Simulation summary

* AlCu5AgRh (space group Pmm2, No. 25), applied [010]–[001] shear of +3.38%: r2SCAN meta-GGA (remark: doubtful) largest Ag–ligand distance in the first coordination shell 2.746 Å
* Al2PtNi (space group P4/mmm, No. 123), applied [100]–[001] shear of +4.5%: PBEsol+DMFT computed band-gap energy 0.00 eV